Calculated properties

amorphous SiO2 with 4.1 OH per nm², reaction [C5H9O2]* + Ru(tmm)(CO)3 → [C5H9O2]Ru(tmm)(CO)2* + CO (Ru(tmm)(CO)3 = tricarbonyl(trimethylenemethane)ruthenium) at a full inhibitor layer of pivalic acid (bound by tBuCOOH + OH* → C5H9O2* + H2O; 2.8 per nm²), 1.45 nm² cell, gas at 10 Pa; transition-state theory on r²SCAN+rVV10 (remark: not checked against measurements; an unconfirmed saddle; one patch of a glass that a learned potential made; the slab has a lower form; with estimated vibrations); Arrhenius activation energy of the reaction from the adsorbed state (250 °C) 2.13 eV; log10 of the prefactor of the reaction from the adsorbed state in s⁻¹ (250 °C) 11.9; log10 of the rate constant of the reaction from the adsorbed state in s⁻¹ (250 °C) -8.6; log10 of the reverse rate constant in s⁻¹ (250 °C) 8.9; log10 of the reaction probability per collision (250 °C) -21.1
amorphous Si3N4 with 4.3 NH2 and 4.3 NH per nm², reaction [C2F3O2]* + Mo(CO)6 → [C2F3O2]Mo(CO)5* + CO at a full inhibitor layer of CF3COOH (bound by CF3COOH + NH2* → C2O2F3* + NH3; 3.4 per nm²), less one molecule per cell,, 1.16 nm² cell, gas at 10 Pa; transition-state theory on r²SCAN+rVV10 (remark: not checked against measurements; its edge-sharing tetrahedra may be unusually reactive; one patch of a glass that a learned potential made; the slab has a lower form; with estimated vibrations); Arrhenius activation energy of the reaction from the adsorbed state (250 °C) 1.46 eV; log10 of the prefactor of the reaction from the adsorbed state in s⁻¹ (250 °C) 12.9; log10 of the rate constant of the reaction from the adsorbed state in s⁻¹ (250 °C) -1.2; log10 of the reverse rate constant in s⁻¹ (250 °C) 8.2; Arrhenius activation energy of desorption of the gaseous product (250 °C) 0.15 eV; log10 of the prefactor of desorption of the gaseous product in s⁻¹ (250 °C) 14.4